1. gaseous SeS2, name: selenium disulfide: ωB97M-V//ωB97X-D3(BJ) S-centred 3p character of the orbital holding the additional electron in the structurally relaxed anion 67 %, Se-centred 4p character of the orbital holding the additional electron in the structurally relaxed anion 32 %, RMS orbital radius of the additional electron in the relaxed negative ion 1.9 Å
2. gaseous MoSCl, name: chlorosulfidomolybdenum: ωB97M-V//ωB97X-D3(BJ) S-centred 3p character of the orbital holding the additional electron in the structurally relaxed anion 47 %, Mo-centred 4d character of the orbital holding the additional electron in the structurally relaxed anion 43 %, Cl-centred 3p character of the orbital holding the additional electron in the structurally relaxed anion 4 %, excess-electron orbital weight outside the occupied free-atom shells (relaxed anion) 6 %, RMS orbital radius of the additional electron in the relaxed negative ion 1.9 Å
3. gaseous NS, name: nitrogen monosulfide: ωB97M-V//ωB97X-D3(BJ) S-centred 3p character of the orbital holding the additional electron in the structurally relaxed anion 48 %, N-centred 2p character of the orbital holding the additional electron in the structurally relaxed anion 48 %, excess-electron orbital weight outside the occupied free-atom shells (relaxed anion) 4 %, RMS orbital radius of the additional electron in the relaxed negative ion 1.6 Å